Computed values

m-HfO2, complex formed by an In-on-Hf substitution and a vacancy on the O sublattice, most stable geometry for each charge state | HSE06 hybrid DFT (remark: the supercell may bias an open shell's anisotropy; not checked against measurements) | slope of the formation energy with tensile biaxial strain in the (001) plane (charge +2, Fermi level at the valence band top) -17 meV/% | slope of the formation energy with tensile strain under uniaxial stress along [100] (charge +2, Fermi level at the valence band top) 3 meV/%